GaIn2NSb2 (space group P3m1) by MACE-MPA-0 (machine-learned potential) (remark: without LO-TO splitting) => top optical phonon 474 cm⁻¹
SiCO4 (space group P1) by SevenNet-0 (machine-learned potential) => volume 12 Å³ per atom
ε-FeSi-type nickel monosilicide, substitutional Be impurity at the Ni site (Be_Ni), site fraction 1/16 by HSE => density of states within about 0.4 eV of the Fermi level 0.280 states/eV per atom
SnRu (space group Pm-3m), neutral Sn vacancy (V_Sn), 32-atom simulation cell by rVV10 (remark: doubtful) => net spin moment of the cell 0.171 μB, largest spin moment on one atom 0.011 μB
NiPdCo2 (space group I-4m2) by r²SCAN => volume 12 Å³ per atom
AlCuCo (100) surface (space group P21/m), 15.4-Å-thick slab by vdW-DF-cx => density of states within about 0.2 eV of the Fermi level 0.878 states/eV per atom, spin polarisation near the Fermi level -55.82 %, largest spin moment on one atom 1.391 μB
In4Cu3Ni5 (space group P2/m), neutral Cu vacancy (V_Cu) (next to 2 Cu, 4 In and 6 Ni), 24-atom cell, chemical potentials of the pure elements by r²SCAN+SOC => defect formation energy 0.9 eV
fcc ruthenium monohydride by GGA-PBEsol => energy of formation 0.0 eV per atom
GaCuPdIr (110) surface (space group F-43m), 10.6-Å-thick slab by HSE => theoretical band gap 0.0 eV
RaO (radium oxide), (11-20) film, film thickness ~12 Å by r²SCAN => electron affinity 0.7 eV
In4PAs2Sb (space group P-4m2) by TM => theoretical gap between filled and empty levels 0.000 eV
BaVS2O8 (space group R-3), neutral O vacancy (3-fold site), 36-atom cell by r²SCAN0 => theoretical widest gap near the Fermi level 5.527 eV, theoretical gap between filled and empty levels 5.527 eV, net spin moment of the cell 9 μB, largest spin moment on one atom 2.485 μB